According to r2SCAN, Cr_i in magnesium aluminate spinel has a nearest-neighbour Cr–O distance, charge state +4 of 1.82 Å, a nearest-neighbour Cr–O distance, charge state +3 of 1.94 Å, a nearest-neighbour Cr–O distance, charge state +2 of 1.93 Å, a nearest-neighbour Cr–O distance, charge state +1 of 1.90 Å, a nearest-neighbour Cr–O distance, charge state 0 of 1.94 Å and a nearest-neighbour Cr–O distance, charge state -1 of 1.93 Å.
According to DD-RSH-CAM, Cr_i in B-tantalum pentoxide has a nearest-neighbour Cr–O distance, charge state +5 of 1.73 Å, a nearest-neighbour Cr–O distance, charge state +4 of 1.75 Å, a nearest-neighbour Cr–O distance, charge state +3 of 1.92 Å and a nearest-neighbour Cr–O distance, charge state 0 of 1.97 Å.
According to HSE06, Cr on Nb's site in B-Nb2O5 (space group C2/c) has a nearest-neighbour Cr–O distance, charge state -2 of 1.91 Å and a chromium displacement from the lattice site in the -2 charge state of 0.19 Å.
At the r2SCAN level, Cr_Zr in tetragonal zirconia (ZrO2) (space group No. 137) (remark: this charge state isn't settled) shows a nearest-neighbour Cr–O distance, charge state +2 of 1.67 Å, a chromium displacement from the lattice site in the +2 charge state of 0.00 Å, a nearest-neighbour Cr–O distance, charge state +1 of 1.73 Å, a chromium displacement from the lattice site in the +1 charge state of 0.00 Å, a nearest-neighbour Cr–O distance, charge state -4 of 2.06 Å and a chromium displacement from the lattice site in the -4 charge state of 0.17 Å.
According to HSE06, Cr_Hf in triclinic ordered Hf0.5Zr0.5O2 (space group No. 2) (an ordered alloy) has a nearest-neighbour Cr–O distance, charge state -1 of 1.92 Å, a chromium displacement from the lattice site in the -1 charge state of 0.26 Å, a nearest-neighbour Cr–O distance, charge state -2 of 1.97 Å and a chromium displacement from the lattice site in the -2 charge state of 0.53 Å.
According to r2SCAN, Cr_Ba in rhombohedral barium titanate has a nearest-neighbour Cr–O distance, charge state 0 of 2.02 Å and a chromium displacement from the lattice site in the 0 charge state of 1.22 Å.
According to HSE06, Cr_i in α-alumina (space group No. 167) (remark: the guest may have taken a host atom's site) has a nearest-neighbour Cr–O distance, charge state +4 of 1.75 Å and a nearest-neighbour Cr–O distance, charge state +3 of 1.90 Å.
At the r2SCAN level, Cr_Mg in rock-salt magnesium oxide shows a nearest-neighbour Cr–O distance, charge state 0 of 2.09 Å and a chromium displacement from the lattice site in the 0 charge state of 0.00 Å.
At the DD-RSH-CAM level, Cr_Hf in monoclinic hafnium oxide shows a nearest-neighbour Cr–O distance, charge state -2 of 1.98 Å and a chromium displacement from the lattice site in the -2 charge state of 0.48 Å.
According to HSE06, Cr_Zn in rhombohedral indium gallium zinc oxide (ZnInGaO4) (space group No. 160) has a nearest-neighbour Cr–O distance, charge state +3 of 1.67 Å, a chromium displacement from the lattice site in the +3 charge state of 0.02 Å, a nearest-neighbour Cr–O distance, charge state +2 of 1.79 Å, a chromium displacement from the lattice site in the +2 charge state of 0.15 Å, a nearest-neighbour Cr–O distance, charge state +1 of 1.91 Å and a chromium displacement from the lattice site in the +1 charge state of 0.19 Å.